First-principles data

crystal  symmetry  theory  remark  result
SrRh2Ge2 (strontium rhodium germanide)  I4/mmm  r2SCAN with spin–orbit coupling  The undoped crystal's own electrons and holes change the coefficient by 10 μV/K or more up to 10²¹ per cm³ at 300 K, up to 10²¹ at 600 K and up to 10²¹ at 900 K, and the second set's often at heavier doping and lower temperature too. Those values, of which some even have their sign reversed, hang on the overlap, and on giving electrons and holes the same relaxation time  intrinsic carrier concentration at room temperature 4.1e+21 per cm³; intrinsic carrier concentration at 600 K 4.1e+21 per cm³; intrinsic carrier concentration at 900 K 4.1e+21 per cm³
Ag2ZnSnTe2S2  Fmm2  r2SCAN with spin–orbit coupling  The undoped crystal's own electrons and holes change the coefficient by 10 μV/K or more up to 10²⁰ per cm³ at 300 K, up to 10²⁰ at 600 K and up to 10²⁰ at 900 K, and the second set's often at heavier doping and lower temperature too. Those values hang on the overlap, and on giving electrons and holes the same relaxation time. r2SCAN can close a real gap. HSE06 gives these bands a gap of 0.24 eV  intrinsic carrier concentration at room temperature 1.4e+19 per cm³; intrinsic carrier concentration at 600 K 4.3e+19 per cm³; intrinsic carrier concentration at 900 K 9.5e+19 per cm³
Y2MgSe4  Fd-3m  r2SCAN with spin–orbit coupling  -  intrinsic carrier concentration at 900 K 2.1e+15 per cm³
Sm3GaC  Pm-3m  r2SCAN with spin–orbit coupling  The undoped crystal's own electrons and holes change the coefficient by 10 μV/K or more up to 10²⁰ per cm³ at 300 K, up to 10²¹ at 600 K and up to 10²¹ at 900 K, and the second set's often at heavier doping and lower temperature too. Those values hang on the overlap, and on giving electrons and holes the same relaxation time. r2SCAN can close a real gap  intrinsic carrier concentration at room temperature 2.6e+20 per cm³; intrinsic carrier concentration at 600 K 4.4e+20 per cm³; intrinsic carrier concentration at 900 K 6.9e+20 per cm³
Ag2HgSiSe4  I-42m  HSE06 with spin–orbit coupling  -  intrinsic carrier concentration at 600 K 3.1e+15 per cm³; intrinsic carrier concentration at 900 K 1.3e+17 per cm³
KC3O3  Fddd  HSE06 with spin–orbit coupling  -  intrinsic carrier concentration at 900 K 1.8e+16 per cm³
intermetallic Zr2Pd2AlBi  I-42d  HSE06 with spin–orbit coupling  -  intrinsic carrier concentration at 600 K 2e+17 per cm³; intrinsic carrier concentration at 900 K 4e+18 per cm³
CoAuS2 (cobalt gold sulfide)  P63/mmc  HSE06 with spin–orbit coupling  -  intrinsic carrier concentration at 600 K 1.3e+15 per cm³; intrinsic carrier concentration at 900 K 1.2e+17 per cm³